First-principles data

At the ωB97M-V/SMD//B3LYP-D4 level, the second transition state in the aqueous cleavage of the Si-N bond of SiH(NH2)2-NHSiH3 (a cluster model of hydrogen-rich nitride or polysilazane) by OH⁻ (3 further explicit waters, etchant at 1 mol/L, associative path; at this point: H transfer) shows a Si-N Wiberg bond order (bond to the leaving group) of 0.44, an intrinsic atomic orbital charge on the central Si of 1.48 e and an intrinsic atomic orbital charge on the leaving N of -1.04 e.

According to TASK on r2SCAN geometries, boron-doped Si₃Ge (P-4m2) containing 7.5×10²⁰ cm⁻³ of substitutional B_Si (2.08% of that sublattice) (ordered alloy, periodic array of neutral dopants, site beside 4 Si, at the undoped r2SCAN lattice, site symmetry -42m, no spin-orbit coupling) (remark: not checked against measurements; another form is close in energy, and other methods may prefer it) has a dopant scattering potential for holes (rms matrix element times cell volume, between states 0.57 Å⁻¹ apart and 0.32 eV from the band edge) of 37 eV Å³.